Crystal & Space group & Functional & Result \\
\hline
MnTi3 & No. 71 & MACE-MPA-0 (machine-learned potential) & shear modulus (Hill average) 57.36 GPa; Young's modulus (Hill average) 153.1 GPa; Poisson's ratio (Hill average) 0.335; longitudinal speed of sound in a polycrystal 6.471 km/s; transverse speed of sound in a polycrystal 3.227 km/s; elastic Debye temperature 437.4 K \\
CdZn6Te7 & R3m & PET-OMAD-S (machine-learned potential) & shear modulus (Hill average) 21.13 GPa; Young's modulus (Hill average) 55.18 GPa; elastic constant C11 79.45 GPa; elastic constant C12 32.87 GPa; elastic constant C13 28.47 GPa; elastic constant C33 87.24 GPa \\
AgCa8Cu3 & No. 89 & PBEsol & shear modulus (Hill average) 14.21 GPa; Young's modulus (Hill average) 37.12 GPa; elastic constant C11 55.36 GPa; elastic constant C12 21.30 GPa; elastic constant C13 22.12 GPa; elastic constant C33 46.60 GPa \\
AgScSe4Si & No. 82 & PET-MAD-S 1.6 (machine-learned potential) & shear modulus (Hill average) 11.70 GPa; Young's modulus (Hill average) 31.14 GPa; elastic constant C11 42.07 GPa; elastic constant C12 30.18 GPa; elastic constant C13 24.02 GPa; elastic constant C33 38.06 GPa \\
AlGa3Se4Te2 & No. 8 & PET-MAD-S 1.6+D3(BJ) (machine-learned potential) & shear modulus (Hill average) 20.85 GPa; Young's modulus (Hill average) 51.41 GPa; Poisson's ratio (Hill average) 0.233; longitudinal speed of sound in a polycrystal 3.472 km/s; transverse speed of sound in a polycrystal 2.048 km/s; elastic Debye temperature 225.3 K \\
CaCuP2Pd & No. 119 & PET-OMat-S (machine-learned potential) & shear modulus (Hill average) 43.61 GPa; Young's modulus (Hill average) 114.1 GPa; elastic constant C11 163.9 GPa; elastic constant C12 46.38 GPa; elastic constant C13 76.77 GPa; elastic constant C33 172.2 GPa \\
B3N2P & No. 44 & BLYP & shear modulus (Hill average) 234.2 GPa; Young's modulus (Hill average) 527.3 GPa; Poisson's ratio (Hill average) 0.126; Vickers hardness (empirical estimate) 35.37 GPa; longitudinal speed of sound in a polycrystal 13.25 km/s \\
Cu4IrNb & No. 216 & MACE-MPA-0 (machine-learned potential) & shear modulus (Hill average) 89.65 GPa; Young's modulus (Hill average) 238.3 GPa; elastic constant C11 374.0 GPa; elastic constant C12 161.0 GPa; elastic constant C44 79.89 GPa; Poisson's ratio (Hill average) 0.329 \\